## GaAl4P5 (I-4m2, tetragonal)
DFT-PBEsol results
c13: 65.20 GPa
c33: 129.0 GPa
c44: 60.92 GPa
Voigt-Reuss-Hill Poisson ratio ν_VRH: 0.270
Vickers hardness predicted by an empirical model: 7.109 GPa
polycrystalline longitudinal sound velocity: 7.427 km/s

## Sc2CoAl (P4/mmm, tetragonal)
DFT (LDA) results
c13: 88.79 GPa
c33: 110.7 GPa
c44: 63.01 GPa
maximum atom-resolved spin moment: 0.000 Bohr magnetons
Voigt-Reuss-Hill Poisson ratio ν_VRH: 0.319
polycrystalline longitudinal sound velocity: 5.976 km/s

## WRh2 (I4/mmm, tetragonal)
DFT-PBEsol results
c13: 201.3 GPa
c33: 474.3 GPa
c44: 174.3 GPa
Voigt-Reuss-Hill Poisson ratio ν_VRH: 0.286
polycrystalline longitudinal sound velocity: 5.668 km/s
transverse elastic wave velocity in the polycrystal: 3.103 km/s

## CuFePb (P4/nmm, tetragonal)
DFT (r2SCAN) results
c13: 56.29 GPa
c33: 110.0 GPa
c44: 41.75 GPa
maximum atom-resolved spin moment: 2.968 Bohr magnetons
orbital magnetic moment of the most magnetic element: 0.052 Bohr magnetons
Voigt-Reuss-Hill Poisson ratio ν_VRH: 0.330

## TiCrIr6 (P4/mmm)
DFT (LDA) results
c13: 251.0 GPa
c33: 586.6 GPa
c44: 287.2 GPa
maximum atom-resolved spin moment: 0.380 Bohr magnetons
magnetocrystalline anisotropy K per atom (K > 0 for an easy axis): -0.017 meV per atom
MAE density (easy axis if positive): -0.197 MJ/m³

## body-centered tetragonal In
optB88-vdW results
c13: 29.86 GPa
c33: 30.65 GPa
c44: 4.30 GPa
Voigt-Reuss-Hill Poisson ratio ν_VRH: 0.454
experimental value: C13 = 40.4 GPa (tetragonal, single crystal, 300 K, adiabatic), C33 = 44.4 GPa (single crystal, 293 K), C44 = 6.55 GPa (single crystal, 293 K), Poisson's ratio = 0.45 (298 K)

## BeMg3S2Se2 (R3m, rhombohedral)
DFT-PBEsol results
c13: 38.94 GPa
c33: 112.2 GPa
c44: 13.85 GPa
Voigt-Reuss-Hill Poisson ratio ν_VRH: 0.352
polycrystalline longitudinal sound velocity: 5.398 km/s
transverse elastic wave velocity in the polycrystal: 2.579 km/s

## ScPtAg2 (P4/mmm, tetragonal)
DFT-PBEsol results
c13: 111.5 GPa
c33: 152.1 GPa
c44: 27.44 GPa
Voigt-Reuss-Hill Poisson ratio ν_VRH: 0.402
polycrystalline longitudinal sound velocity: 3.920 km/s
transverse elastic wave velocity in the polycrystal: 1.584 km/s

## MnCo3Pd2Ni2 (P-4m2, tetragonal)
DFT (r2SCAN) results
c13: 159.2 GPa
c33: 247.3 GPa
c44: 121.0 GPa
maximum atom-resolved spin moment: 3.844 Bohr magnetons
orbital magnetic moment of the most magnetic element: 0.014 Bohr magnetons
Voigt-Reuss-Hill Poisson ratio ν_VRH: 0.320

## MgAt2 (I-42d, tetragonal)
DFT-PBEsol results
c13: 7.87 GPa
c33: 12.18 GPa
c44: 7.54 GPa
Voigt-Reuss-Hill Poisson ratio ν_VRH: 0.281
polycrystalline longitudinal sound velocity: 1.535 km/s
transverse elastic wave velocity in the polycrystal: 0.847 km/s

## SrAt2 (P-3m1)
rev-vdW-DF2 results
c13: 7.11 GPa
c33: 16.12 GPa
c44: 5.15 GPa
Voigt-Reuss-Hill Poisson ratio ν_VRH: 0.281

## Mg2CuAlTe4 (I-42m, tetragonal)
DFT-PBEsol results
c13: 38.14 GPa
c33: 62.59 GPa
c44: 19.91 GPa
Voigt-Reuss-Hill Poisson ratio ν_VRH: 0.341
polycrystalline longitudinal sound velocity: 3.856 km/s
transverse elastic wave velocity in the polycrystal: 1.895 km/s